Formula; Space group; Functional; ε′(633 nm); Absorptive part ε_2 of the complex permittivity for 633 nm light
Sc2ZrAu2; P4/mbm; r2SCAN; -6.3; 17